Simulation summary

Formula & Symmetry & Method & Result \\
\hline
ordered In$_{0.75}$Al$_{0.25}$As & P3m1, no. 156 & PET-OMAD-S (machine-learned potential) & V/N 26.9 Å³ per atom \\
Ir-Rh-Ga compound IrRh$_2$Ga$_3$ & P4/mmm, no. 123 & PBEsol & elastic stiffness coefficient c$_{33}$ 292.6 GPa; elastic stiffness coefficient c$_{44}$ 76.87 GPa; Drude plasma energy ħω_p averaged over directions 4.738 eV; intraband plasma energy for polarisation parallel to the basal plane 4.829 eV; bare c-axis plasma frequency ω$_p$,c 4.552 eV; orientation-averaged ρλ product 17.07 10⁻¹⁶ Ω m² \\